DFT results

GGA-PBEsol gives AgCuMn2O4 (P-6m2) (remark: not the ground state; without LO-TO splitting) a top zone-centre optical mode of 645 cm^-1.
r²SCAN gives Cd2 O6 Sb1 Y1 (R3, rhombohedral) (+0.75% [0001]/[112̄0] shear strain) an E(ε) − E(0) of 0.173 meV per atom and a stress in shear of 0.563 GPa.
vdW-DF3-opt2 predicts that MgCd2Zn2Te5 (I-4m2) has a theoretical minimum direct energy gap of 1.014 eV.
DD-r2SCANH predicts that Al1 Na1 Se2 (I4̄2d, tetragonal) has a theoretical band gap of 4.62 eV.